diffusion of the pair of substitutional P and a vacancy on Al sites along the coincidence interface of Al3Sc(111) with Ti-terminated TiN(111), matched at 1:4 surface cells, rotated by 0°, TiN strained by -3.4% and -3.4% | r2SCAN (remark: this method missed its lab check; an idealized interface) | segregation energy relative to the same defect in bulk Al3Sc (negative = favourable): -0.60 eV
diffusion of the pair of substitutional Nb and a vacancy on Al sites along the Σ5 (310)[001] symmetric tilt grain boundary in L12 Al3Sc | r2SCAN (remark: not checked against measurements) | segregation energy relative to the same defect in bulk Al3Sc (negative = favourable): -2.57 eV
diffusion of the interstitial O along the coincidence interface of Al3Sc(111) with Si-terminated 3C-SiC(111), matched at 4:13 surface cells, rotated by 13.9°, SiC strained by 4.1% and 4.1% | r2SCAN (remark: this method missed its lab check; an idealized interface) | segregation energy relative to the same defect in bulk Al3Sc (negative = favourable): -1.56 eV
diffusion of the pair of substitutional Ge and a vacancy on Al sites along the coincidence interface of Al3Sc(111) with O-terminated α-quartz SiO2(0001), matched at 3:4 surface cells, rotated by 30°, SiO2 strained by 1.7% and 1.7% | RPBE (remark: the same calculation in r2SCAN missed its lab check; an idealized interface; a lower structure may exist) | segregation energy relative to the same defect in bulk Al3Sc (negative = favourable): -2.17 eV